{"formula": "added boron atom in amorphous TaN", "case": "averaged over supercells, no ZPE correction", "xc": "PBEsol on rescaled r²SCAN geometries", "remark": "not checked against measurements; for H in metallic glasses such barriers are mostly above the measured ones; a learned potential made the glass", "activation energy of permeation (per atom, from α-rhombohedral B) [eV]": 2.53}
{"formula": "a-GaZnO (Ga:Zn = 5:1)", "case": "O atom (bonded to 2 Ga and 1 Zn; to 3 Ga without the defect; 3.49 Å from the defect) at interstitial H (charge +1; as a hydroxyl; nearest metals Ga at 2.4 Å, Zn at 2.5 Å, Zn at 2.5 Å, Ga at 2.6 Å and Ga at 2.8 Å)", "xc": "r2SCAN", "remark": "not checked against measurements; a learned potential made the glass; without the cell's charged background, about 0.2 eV higher per unit of positive charge; with the core hole its sign may differ", "initial-state O 1s binding-energy shift (relative to its element's mean in the defect-free film) [eV]": 0.33, "initial-state O 1s binding-energy shift (relative to the same atom without the defect) [eV]": 0.10}
{"formula": "Si-site Ta at the coincidence heterointerface of CoSi2(111) (Si termination) with Si3N4(0001) (β phase)", "case": "on the most open Si position, 1 solute per 0.49 nm², 4:1 surface-cell ratio, 0° in-plane rotation, Si3N4 under -1.2% and -1.2% strain", "xc": "r2SCAN", "remark": "not checked against measurements; an idealized interface, with no sites tried inside the Si3N4; depends on the coverage, as the cell is narrow", "segregation energy from a substitutional site in bulk CoSi2 (negative if bound) [eV]": -0.01}
{"formula": "the product complex of the gas-phase ligand exchange TiF4 + GeH4 → TiHF3 + GeH3F", "case": "singlet", "xc": "PW6B95-D3(BJ)//ωB97X-D3(BJ)", "remark": "not checked against measurements", "enthalpy at 298 K relative to the separated reactants [kJ/mol]": 101.1}
{"formula": "amorphous 3:1:1 indium-gallium-zinc oxide", "case": "In atom (bonded to 6 O; to 5 O without the defect; 3.76 Å from the defect) at interstitial H (charge -1; as H on metal; nearest metals In at 1.8 Å, In at 2.2 Å, In at 2.8 Å, Ga at 3.6 Å and In at 3.6 Å)", "xc": "r2SCAN", "remark": "such values missed their lab check, which had only other elements; a learned potential made the glass; the structure isn't a minimum in HSE06; usually not the lowest form at this charge; includes a lasting rearrangement of the glass", "quadrupole coupling C_Q of ¹¹⁵In [MHz]": -144, "field-gradient asymmetry η": 0.34}
{"formula": "perovskite BaZrO3 with 2 Na for Ba and 1 O vacancy in 8 formula units", "case": "lowest arrangement found, stress-free, space group Pmm2, pseudocubic axes a ≤ b ≤ c", "xc": "PBEsol on r²SCAN+rVV10 geometries", "remark": "not checked against measurements", "mean Born effective charge of Zr along a [e]": 6.01, "mean Born effective charge of Zr along b [e]": 6.05, "mean Born effective charge of Zr along c [e]": 5.54, "mean Born effective charge of O along a [e]": -2.87, "mean Born effective charge of O along b [e]": -2.90, "mean Born effective charge of O along c [e]": -2.75}
{"formula": "MoOBr* on Si-terminated Mo3Si(110) precovered with 17.7 Si*/nm²", "case": "1.35 nm² surface supercell", "xc": "rev-vdW-DF2", "remark": "the surface itself rearranges; the search may have missed a lower arrangement of the layer", "net Bader charge on the adsorbate [e]": -1.01, "work function change on adsorption [eV]": 0.36, "highest harmonic wavenumber of the adsorbate [cm-1]": 646}
{"formula": "an O vacancy with added F near the interface of SiO2 on Si(001) (model 3)", "case": "0.4 Å into the amorphous SiO2 from interface 1", "xc": "r2SCAN", "remark": "one site in one model; not checked against measurements", "binding energy (positive if bound) relative to a free F atom (charge +1 before and after) [eV]": 7.56, "binding energy (positive if bound) relative to a free F atom (Fermi level at the VBM of Si) [eV]": 4.88}
{"formula": "Pb2ZrTiO6", "sg": "R3m", "case": "Bi on Ti's site, in the growth that favours it most, with chemical potentials relative to the elements of -1.58 eV for Bi and -8.05 eV for Ti", "xc": "r²SCAN with HSE06 band edges", "remark": "not checked against measurements", "formation energy with Fermi level at valence band top (charge -1) [eV]": 3.14, "formation energy with Fermi level in mid gap [eV]": 1.20}
{"formula": "wurtzite GaN with Ca on 8.33% of the cation sites and Zr on 8.33% of the cation sites", "case": "(0001) film at +2% biaxial strain, one quasi-random Ga40Ca4Zr4N48 cell, lowest unconstrained path found for polarization reversal in 48 formula units", "xc": "LDA", "remark": "not checked against measurements", "switching barrier [meV per formula unit]": 81.0}
{"formula": "O vacancy near the interface of HfO2/SiO2 on Si(001) (model 2)", "case": "0.6 Å on the a-SiO2 side of interface 3, the second one between SiO2 and HfO2, at a site bonded to 1 Hf + 1 Si", "xc": "HSE06", "remark": "one site in one model; one charge is only metastable; a nearby site is lower; a lower state of another sort isn't counted; this method missed its lab check; includes rebonding", "vertical level above valence band of Si (charge +2 to +1) [eV]": 1.89, "relaxation energy after the vertical transition (charge +2 to +1) [eV]": 1.90, "mass-weighted displacement ΔQ between the charge states (+2/+1) [amu^½ Å]": 10.8}
{"formula": "the reaction SiH3Cl* → SiH2Cl* + H* on Si-terminated MnP-type RhSi(011) (axes b < a < c) precovered with 4.4 PF3 per nm²", "case": "1.58 nm² cell", "xc": "harmonic transition-state theory on optB88-vdW//rev-vdW-DF2", "remark": "the same calculation in rev-vdW-DF2 missed its lab check on clean surfaces' barriers", "log10 of the backward rate constant in s⁻¹ (300 °C, per site at unit coverages)": 7.6}
{"formula": "decomposition of MoO2Br* into MoO2* and Br* over the Mo/Si-terminated (110) facet of MoSi2 in its tetragonal phase", "xc": "harmonic transition-state theory on RPBE//rev-vdW-DF2", "remark": "no saddle, and the path may rise further", "log10 of the forward rate constant in s⁻¹ (200 °C)": 10.4, "log10 of the forward rate constant in s⁻¹ (300 °C)": 10.7, "log10 of the forward rate constant in s⁻¹ (400 °C)": 10.9, "log10 of the backward rate constant in s⁻¹ (300 °C, per site at unit coverages)": 10.7}
{"formula": "substitution of C3H6NO2⁻ for H2O in aqueous [In(H2O)6]³⁺ to form [In(C3H7NO2)(OH)(H2O)4]²⁺", "case": "ligand, in any protonation state: L-alaninate", "xc": "DLPNO-CCSD(T)/CBS//B3LYP-D4 plus ωB97M-V/SMD solvation with no outer waters", "remark": "the same calculation in ωB97M-V/SMD missed its lab check; the method's mean absolute error on like measurements is 9.5 log units", "log10 of the binding constant at 25 °C": 19.7}
{"formula": "low-density a-InGaZnO4 model with ρ = 5.24 g·cm⁻³", "case": "O atom (of a hydroxyl; neighbours Ga at 1.88 Å (which has 4 O), Zn at 2.17 Å (4 O); H at 0.972 Å; 0.97 Å from the defect) at interstitial H (charge +1; as a hydroxyl; nearest metals Ga at 2.4 Å, Zn at 2.7 Å, Zn at 2.9 Å, Zn at 2.9 Å and Ga at 3.1 Å)", "xc": "LAK with a full core hole on r²SCAN geometries", "remark": "such values missed their lab check; a learned potential made the glass", "shift of the onset of the O K-edge absorption (relative to the same atom without the defect) [eV]": 1.58, "shift of the centroid of the O K-edge absorption (relative to the same atom without the defect) [eV]": 0.49}
{"formula": "Al(CH3)Cp adsorbed on Al-terminated D023-ZrAl3(110)", "xc": "optB88-vdW//rev-vdW-DF2", "remark": "the same calculation in rev-vdW-DF2 missed its lab check; some starts fell apart, so it may be short-lived", "formation energy (against Al(s), CH4(g) and H2(g)) [eV]": 5.16}
{"formula": "BN", "sg": "F-43m", "case": "interstitial K", "xc": "HSE06", "distance from the K atom to its nearest neighbour, B (charge +1) [Å]": 1.60}
{"formula": "near-interface H interstitial in GeO2/Ge(110)", "case": "1.8 Å from interface 2 in a-GeO2, bonded to 1 O for q = +1 and to 1 O for q = -1", "xc": "HSE06", "remark": "one site in one model; one charge is only metastable; the H stays a proton, with its electrons on the stack's own atoms; its depth differs with its charge; this method missed its lab check; includes rebonding", "mass-weighted displacement ΔQ between the charge states (+1/-1) [amu^½ Å]": 12.8}
{"formula": "Ge dangling bond (backed by two Si and one Ge) with added SH near the interface of SiO2 on relaxed Si0.5Ge0.5(001)", "case": "at a depth of 0.9 Å in the Si0.5Ge0.5 from interface 1", "xc": "HISS", "remark": "one site in one model; the site was built around H, so may be tight; a lower structure may be missing; not checked against measurements", "passivation reaction energy (negative if exothermic) exchanging atoms with orthorhombic S8 and H2 molecules (Fermi level at mid-gap of Si0.5Ge0.5) [eV]": -1.30, "passivation reaction energy (negative if exothermic) from H2S, releasing 1/2 H2 (Fermi level at mid-gap of Si0.5Ge0.5) [eV]": -0.80}
{"formula": "homogeneous gas-phase protolytic reaction between MoF6 and CH3CH2OH producing Mo(CH3CH2O)F5 and HF", "xc": "transition-state theory with Eckart tunneling on ωB97M-V//ωB97X-D3(BJ)", "remark": "this method missed its lab check on rates", "log10 of the reaction probability per collision (100 °C, high-pressure limit)": -11.1, "log10 of the reaction probability per collision (200 °C, high-pressure limit)": -9.9, "log10 of the reaction probability per collision (300 °C, high-pressure limit)": -9.1, "log10 of the reaction probability per collision (400 °C, high-pressure limit)": -8.6}
{"formula": "the gas-phase protolysis W(CH3)6 + CH3OH → W(CH3O)(CH3)5 + CH4", "xc": "transition-state theory with Eckart tunneling on PW6B95-D3(BJ)//ωB97X-D3(BJ)", "remark": "the same calculation in ωB97M-V missed its lab check on rates", "log10 of the rate constant in cm³ molecule⁻¹ s⁻¹ (100 °C, high-pressure limit)": -21.5, "log10 of the rate constant in cm³ molecule⁻¹ s⁻¹ (200 °C, high-pressure limit)": -20.3, "log10 of the rate constant in cm³ molecule⁻¹ s⁻¹ (300 °C, high-pressure limit)": -19.5, "log10 of the rate constant in cm³ molecule⁻¹ s⁻¹ (400 °C, high-pressure limit)": -18.8}
{"formula": "a-InGaO (In:Ga = 3:1)", "case": "Ga atom (with a share of the trapped electrons; neighbours O at 1.88, 1.88 and 2.00 Å; nearest metal In at 2.67 Å; 1.7 Å from the defect) at an O vacancy holding one H (charge -1; as H on metal; the missing O was bonded to 3 In and 1 Ga; nearest metals Ga at 1.7 Å, In at 1.9 Å, In at 2.4 Å, In at 2.5 Å and In at 3.6 Å)", "xc": "r2SCAN", "remark": "a learned potential made the glass; it may ionize in a larger cell; metals trap two of the electrons, and in HSE06 such forms are almost never as stable as charge +1", "gain of s electrons in the atom's sphere (relative to the same atom without the defect)": 0.11}
{"formula": "indium phosphide (InP)", "sg": "F-43m", "case": "Ge_In at the P core of the 30° Shockley partial dislocation, Burgers vector 1/6⟨112⟩, line along ⟨110⟩, glide plane (111), core structure: glide set, with its core atoms paired along the line, one defect per 16.7 Å of line", "xc": "HSE06 on r²SCAN geometries", "remark": "not checked against measurements", "most stable charge state (at the core, Fermi level at mid-gap) [e]": 1, "most stable charge state (in the bulk, Fermi level at mid-gap) [e]": 1}
{"formula": "germanium (Ge)", "case": "substitutional N impurity neighboring a substitutional Sn impurity, at the measured lattice, charge +1, C3v symmetry, atom: the defect's N, with 3 Ge and 1 Sn as neighbours", "xc": "r2SCAN", "on-site force constant (stiffest axis, with all other atoms held) [eV/Å²]": 8.47, "on-site force constant (middle axis, with all other atoms held) [eV/Å²]": 7.67, "on-site force constant (softest axis, with all other atoms held) [eV/Å²]": 7.63}
{"formula": "gallium nitride (GaN)", "case": "Ca on the Ga site neighboring Cd on the Ga site, total spin moment of 1 μB in the +1 charge state and 0 μB in the 0 charge state", "xc": "DD-r²SCAN + one-dimensional multiphonon theory with HSE06 coupling", "remark": "the spin is unsure; may be a broken-symmetry spin state; from an extrapolated curve; near or past the s-wave limit, so it only shows fast capture; such values missed their lab check badly, and real capture can be far faster", "direct multiphonon capture cross-section at 300 K (hole capture at charge 0) [cm²]": 7.5e-14}
{"formula": "amorphous 1:3:6 indium-gallium-zinc oxide", "case": "O atom (neighbours Zn at 2.06 Å (which has 4 O), Zn at 2.08 Å (5 O), In at 2.11 Å (5 O), In at 2.14 Å (4 O); 2.78 Å from the defect) at an O vacancy holding one H (charge 0; as H on metal; the missing O was bonded to 3 In and 1 Zn; nearest metals Zn at 2.3 Å, In at 2.3 Å, In at 2.3 Å, In at 2.6 Å and In at 3.0 Å)", "xc": "HSE06 on r²SCAN geometries", "remark": "not checked against measurements; a learned potential made the glass; it may ionize in a larger cell; this form is never the stable one in HSE06", "isotropic ¹⁷O hyperfine coupling [MHz]": -71.7, "principal ¹⁷O hyperfine value (smallest in size) [MHz]": -61.5, "principal ¹⁷O hyperfine value (middle in size) [MHz]": -62.1, "principal ¹⁷O hyperfine value (largest in size) [MHz]": -91.4}
{"formula": "monoclinic ZrO2", "sg": "P21/c", "case": "C on O's site next to Hf on Zr's site, charge +1, spin 1/2, on the O site with 3 Zr at a mean 2.09 Å, about C1 symmetry, nucleus: C with 1 O at 1.44 Å, 1 Zr at 2.15 Å and 1 Hf at 2.22 Å, part of the defect and with the most spin", "xc": "DD-PBE0 on HSE06 geometries", "isotropic ¹³C hyperfine coupling a [MHz]": 79.7, "axial ¹³C hyperfine coupling b (A∥ = a + 2b) [MHz]": 62.1, "net spin on the atom (in its Voronoi cell) [electrons]": 0.699}
{"formula": "the gas-phase ion-pair formation e⁻ + Sn(hmds)(OH) → Sn(hmds)⁺ + OH⁻ + e⁻", "case": "hmds: bis(trimethylsilyl)amido", "xc": "PBE0-D3(BJ)//ωB97X-D3(BJ)", "remark": "not checked against measurements", "thermochemical threshold energy at 0 K [eV]": 7.99}
{"formula": "gallium arsenide (GaAs)", "case": "Be on the Ga site neighboring Si on the Ga site, charge 0, Cs symmetry, atom: the defect's Be, with 4 As as neighbours", "xc": "r2SCAN", "on-site force constant (stiffest axis, with all other atoms held) [eV/Å²]": 7.25, "on-site force constant (middle axis, with all other atoms held) [eV/Å²]": 6.85, "on-site force constant (softest axis, with all other atoms held) [eV/Å²]": 5.87}
{"formula": "breaking of the Si-N bond in a cluster model of SiCN, SiF3-NHCH3, on reaction with H3PO4 in the aqueous phase", "case": "microsolvated by 3 extra waters, 1 mol/L etchant, associative route", "xc": "r²SCAN-D4/SMD//B3LYP-D4", "remark": "this method missed its lab check; in ωB97M-V/SMD it lies below a neighboring minimum, so is no barrier from that side", "Gibbs energy of the fourth transition state relative to the separated reactants (H transfer, 25 °C) [kJ/mol]": -73.5}
{"formula": "Sb_Cu in a-Cu50Zr50", "case": "mean of the per-site values", "xc": "r2SCAN", "remark": "this method missed its lab check; a learned potential made the glass; only 1 site gave a value; sites were chosen for an easy hop of the host's atom", "activation energy of the vacancy hop relative to Cu's own (barrier difference less binding) [eV]": 0.06}
{"formula": "ordered Hf0.5Zr0.5O2", "sg": "Pc", "case": "Al on the Zr site neighboring Y on the Zr site, polar orthorhombic phase, Hf and Zr in alternate (001) planes, charge -1, spin 1/2, about C1 symmetry, nucleus: O with 1 Al at 2.00 Å, 1 Zr at 2.06 Å and 1 Hf at 2.17 Å, 2.3 Å from the atom with the most spin", "xc": "HSE06", "remark": "this charge is never the stable one", "isotropic ¹⁷O hyperfine coupling a [MHz]": -48.0, "axial ¹⁷O hyperfine coupling b (A∥ = a + 2b) [MHz]": -37.7, "quadrupole coupling eQVzz/h of ¹⁷O [MHz]": -2.81, "field-gradient asymmetry η": 0.43, "net spin on the atom (in its Voronoi cell) [electrons]": 0.226, "net s spin on the atom (in its PAW sphere) [electrons]": 0.007}